Computed values

LDA run on monoclinic Al₂ScYN₄ [C2/m], +1.2% isotropic strain within the (010) plane finished: calculated Eg (direct) = 1.398 eV
HSE06 run on orthorhombic MoNb₂Hf [Cmmm] finished: average volume per atom = 18.3 Å³/atom